DFT results

crystal	symmetry	experiment	method	result
CaIrGa6	P4/mmm, no. 123	-	r2SCAN meta-GGA	per-atom electron population of the occupied Ir(5d) states 8.2; band center ε_5d − EF of occupied Ir states -2.89 eV; per-atom electron population of the occupied Ga(4s) states 1.1; band center ε_4s − EF of occupied Ga states -6.75 eV; per-atom electron population of the occupied Ga(4p) states 2.2; band center ε_4p − EF of occupied Ga states -3.65 eV
CuZr4Te8	F-43m, no. 216	-	r2SCAN+rVV10	DOS(EF) 0.35 per eV per atom
LaNi2	I4_1/amd, no. 141	-	r2SCAN meta-GGA	Im ε_inter at ħω = 3 eV 18; Im ε_inter at ħω = 5 eV 5.1
K2UW3O12	R-3m, no. 166	-	r2SCAN+U	calculated electronic band gap Eg with SOC included 0.00 eV
ScCrTaO6	P42nm	-	HSE06 hybrid DFT	calculated lowest direct bandgap 1.72 eV; calculated electronic band gap Eg with SOC included 1.72 eV
Mg3NiIn	C2/m, no. 12	-	r2SCAN meta-GGA	EFG tensor eigenvalue Vzz for Ni 2.39 ×10²¹ V/m²; EFG asymmetry parameter η at the Ni site 0.40; Ni quadrupolar coupling constant CQ (absolute value) 9.37 MHz; maximum nickel nuclear quadrupole resonance (NQR) frequency 4.81 MHz; EFG tensor eigenvalue Vzz for In 19.9 ×10²¹ V/m²; EFG asymmetry parameter η at the In site 0.34
MgAg2Ga2	R-3m, no. 166	-	r2SCAN meta-GGA	EFG tensor eigenvalue Vzz for Mg 0.07 ×10²¹ V/m²; EFG asymmetry parameter η at the Mg site 0.00; Mg quadrupolar coupling constant CQ (absolute value) 0.327 MHz; maximum magnesium nuclear quadrupole resonance (NQR) frequency 0.098 MHz; EFG tensor eigenvalue Vzz for Ag 2.66 ×10²¹ V/m²; EFG asymmetry parameter η at the Ag site 0.00
Ni2FeS4	Fd-3m, no. 227	density 4.725 g/cm³ (violarite, spinel type, 298 K, X-ray diffraction)	r2SCAN meta-GGA	modulus of rigidity 37.6 GPa; elastic modulus (E) 98.9 GPa; transverse contraction ratio 0.31; mass per unit volume 4.47 g cm⁻³; bulk modulus of elasticity 88.7 GPa; universal anisotropic index 0.11
Ba3CeHf2O9	P-3m1, no. 164	-	r2SCAN meta-GGA	r2SCAN band gap without spin-orbit coupling 2.64 eV
ZnFeVO4	C2/m, no. 12	-	r2SCAN+U	elastic constant C44 66.6 GPa; elastic constant C55 67.1 GPa; elastic constant C66 65.3 GPa; elastic constant C15 -11.8 GPa; elastic constant C25 19.0 GPa; elastic constant C35 -1.1 GPa
Nb3VRu4	P4/mmm, no. 123	-	r2SCAN meta-GGA	niobium 4d density of states at the Fermi energy per eV per niobium atom 0.91; vanadium 3d density of states at the Fermi energy per eV per vanadium atom 0.70; ruthenium 4d density of states at the Fermi energy per eV per ruthenium atom 0.69
Yb2YSbO6	P2_1/c, no. 14	-	r2SCAN meta-GGA	first-neighbor distance r(Sb–O) 2.01 angstrom; first-neighbor distance r(Y–O) 2.24 angstrom; first-neighbor distance r(Yb–O) 2.31 angstrom